Within RPBE, one Ti adatom on the Co(0001) surface biaxially compressed by 1.5% (remark: the same calculation in r2SCAN+rVV10 missed its lab check on metal adatoms) is found to have an adsorption energy from the free atom (negative if bound) of -4.781 eV.
Within PBEsol, one Cu adatom on the Ag(111) surface biaxially compressed by 1.5% (remark: the same calculation in r2SCAN+rVV10 missed its lab check on metal adatoms) is found to have an adsorption energy from the free atom (negative if bound) of -2.713 eV.